Computed values

At the r2SCAN level, V3Mn4Al (#229) shows a rigidity modulus of 84 GPa and a Young's modulus E of 199 GPa.
According to r2SCAN+rVV10, the (10-12) surface plane of Rb2Na (#194) has a γ_surf of 0.10 J m-2.
At the r2SCAN+rVV10 level, K3SbO4 (#2) shows a magnetic moment per atom of 0.00 Bohr magnetons per atom.
According to r2SCAN+rVV10, Mg3Al2Si3N8 (#4) has a heat of formation of -1.42 eV atom⁻¹.
At the r2SCAN level, the (210) surface plane of MoCoGe (#216) shows a vacuum work function of 4.68 eV.
According to HSE06, Cd2ZnSe3 (Cc) has a heat of formation of -0.79 eV atom⁻¹.
According to r2SCAN, the (210) surface of AgSbO3 (F-43m) (remark: may be polar) has a γ_surf of 1.29 J m-2.
According to r2SCAN+rVV10, Hg2ZnSe3 (#9) has a magnetic moment per atom of 0.00 Bohr magnetons per atom.
At the HSE06 level, LiTaIrGa (#216) shows a calculated electronic band gap of 1.45 eV.
At the r2SCAN level, MnIrTe (#216) shows a calculated electronic band gap of 0.00 eV.
At the r2SCAN level, the (101) surface plane of VRe4B3 (#140) shows a vacuum work function of 4.82 eV.
According to r2SCAN, Cs2SnS3 (C2/c) has a mass density of 3.87 g cm⁻³ and a cohesive energy per atom of 3.35 eV atom⁻¹.
According to r2SCAN, MgNiIr5CdB2 (#10) has a compression modulus of 230 GPa.
According to r2SCAN, CoPt2Sn3Te3 (Pca21) has a compression modulus of 99 GPa.
At the r2SCAN+rVV10 level, KSr4Ti2Ta6Ru16Sn8 (#107) (remark: the magnetic order is undecided) shows a magnetic moment per atom of 0.00 Bohr magnetons per atom.
At the r2SCAN level, Ba2SrTi2O7 (#139) shows a mass density of 5.69 g cm⁻³, a formation energy ΔE_cp relative to the most competing phases of 10 meV per atom and a cohesive energy per atom of 6.27 eV atom⁻¹.
According to r2SCAN, Si3C2 (Pnna) has a volume per atom of 12.5 Å3/atom.
According to r2SCAN, Pt3B (P2221) has a volume per atom of 13.8 Å3/atom.
At the r2SCAN+rVV10 level, LiGdHg30Se8S24 (#8) shows a volume per atom of 26.4 Å3/atom.
According to r2SCAN+U, FeIr(BO3)2 (R-3) has a rigidity modulus of 102 GPa and a Young's modulus E of 265 GPa.
According to r2SCAN, Hf3TaC4 (#166) has a rigidity modulus of 213 GPa and a Young's modulus E of 504 GPa.
According to r2SCAN, Hf2Zn2N (#164) has a volume per atom of 15.5 Å3/atom.
At the rev-vdW-DF2 level, Te2Se (#186) shows a volume per atom of 30.0 Å3/atom.
At the r2SCAN level, K3Li4Ba4Zn4InF24 (P-43m) shows a mass density of 4.83 g cm⁻³, a formation energy ΔE_cp relative to the most competing phases of 14 meV per atom and a cohesive energy per atom of 4.40 eV atom⁻¹.
At the r2SCAN level, Co2ZrO6 (#60) (remark: the magnetic order is undecided) shows a magnetic moment per atom of 0.22 Bohr magnetons per atom.
At the r2SCAN level, the (111) surface plane of Mg9Al2P8 (#9) (remark: may be polar) shows a γ_surf of 0.78 J m-2.
At the r2SCAN level, Yb2ScTaO6 (R3) shows an ε_elec from r2SCAN of 9.75.
At the r2SCAN level, Co2AlSi2 (#164) shows a magnetic moment per atom of 0.00 Bohr magnetons per atom.
At the r2SCAN level, the (112) surface plane of ScPd7 (#139) shows a γ_surf of 1.72 J m-2.
At the r2SCAN level, CrVO4 (Cmmm) shows a magnetic moment per atom of 0.50 Bohr magnetons per atom.
At the r2SCAN level, Li3In5O9 (#8) shows a rigidity modulus of 50 GPa and a Young's modulus E of 131 GPa.
At the r2SCAN level, RbHf7N8 (P-3m1) shows a Wulff shape elongation of 1, a Wulff area fraction of the main facet family of 66 %, a formation energy at a particle size of 5 nm of -1.628 eV atom⁻¹ and a sphericity (Wulff construction) of 0.67.